Simulation summary

Q: What does hybrid DFT (HSE06) give for Mo$_{6}$GaGe [Pm-3, cubic] (remark: doubtful: it includes the strain energy of another functional's geometry)?
A: The enthalpy of mixing ΔH$_{mix}$ from the Pm-3n end members Mo$_{3}$Ge and Mo$_{3}$Ga is -7.065 meV/atom.